DFT results

According to DFT (r2SCAN), CaAlSiH (P4/nmm) has a formation energy per atom of -0.46 eV/atom.

At the DFT (r2SCAN) level, YbHCl (P4/nmm) shows a formation energy per atom of -1.70 eV/atom.

At the DFT (r2SCAN) level, Cd(IO3)2 (P3) shows a formation energy per atom of -0.58 eV/atom.

At the r2SCAN+rVV10 level, Rb2BaHgSb2 (Pmc21) shows a formation energy per atom of -0.74 eV/atom.

At the DFT (r2SCAN) level, HfZrO4 (I41/a) shows a formation energy per atom of -3.73 eV/atom.

According to DFT (r2SCAN), NaNbO3 (Fd-3m) has a formation energy per atom of -2.62 eV/atom. When NaNbO3 (rhombic, Pbcm) is measured, the formation enthalpy is -1325 kJ/mol (298 K).

According to r2SCAN+rVV10, KGe2As2 (R-3m) has a formation energy per atom of -0.21 eV/atom.

According to DFT (r2SCAN), Ba2CdO3 (Immm) has a formation energy per atom of -2.23 eV/atom.

At the DFT (r2SCAN) level, CoTe2 (P-3m1) shows a formation energy per atom of -0.15 eV/atom. Experimentally, CoTe2 (Pnnm) has a formation enthalpy of -19.5 kcal/mol (measured at 603-723 K, corrected to 298 K with estimated heat capacity change, emf cell).

At the DFT (r2SCAN) level, Pb4PtS3 (Pm-3m) shows a formation energy per atom of -0.51 eV/atom.

According to DFT (r2SCAN), KPo2 (Fd-3m) has a formation energy per atom of -0.48 eV/atom.

According to DFT-PBEsol, CoAsO4 (I41md) has a formation energy per atom of -1.18 eV/atom.